DLPNO-CCSD(T)/CBS//B3LYP-D4 plus ωB97M-V/SMD solvation gives OH⁻ attack on Ge(OH)3-H in water leading to Ge–H cleavage (3 added explicit waters, c(etchant) = 1 mol/L, associative path instead of the lowest path located) (remark: this method missed its lab check; ωB97M-V's barriers for Ge and SiGe are far above those from measured etch rates) a ΔG‡ at 25 °C (maximum rise in G from the reactants or any prior minimum) of 121.2 kJ mol⁻¹.

ωB97M-V/C-PCM//B3LYP-D4 gives the aqueous cleavage of the Si-N bond of Si(NH2)3-NHSiH3 (a cluster model of silicon nitride) by HF with H3O⁺ (3 further explicit waters, etchant at 1 mol/L, its parts already together, an alternative to the lowest path found, associative path) (remark: this method missed its lab check; ωB97M-V's Si-N barriers are far below those from measured etch rates) a ΔG‡ at 25 °C (maximum rise in G from the reactants or any prior minimum) of 74.3 kJ mol⁻¹.

ωB97M-V/SMD//B3LYP-D4 predicts that the aqueous cleavage of the Si-O bond of SiF3-OAs(OH)2 (a cluster model of arsenic-doped oxide) by F⁻ (3 additional explicit water molecules, 1 M etchant, associative mechanism) (remark: this method missed its lab check) has a ΔG‡ at 25 °C (maximum rise in G from the reactants or any prior minimum) of 39.9 kJ mol⁻¹ and a base-10 logarithm of the per-bond Eyring rate in s⁻¹ at 25 °C and an etchant concentration of 1 mol L⁻¹ of 5.8.

LC-ωPBE-D3(BJ)/SMD//B3LYP-D4 gives the aqueous cleavage of the Si-O bond of Si(CH3)3-OSi(CH3)2(OSi(CH3)3) by OH⁻ (3 additional explicit water molecules, 1 M etchant, associative mechanism) (remark: this method missed its lab check) a ΔG‡ at 25 °C (maximum rise in G from the reactants or any prior minimum) of 97.4 kJ mol⁻¹ and a base-10 logarithm of the per-bond Eyring rate in s⁻¹ at 25 °C and an etchant concentration of 1 mol L⁻¹ of -4.3.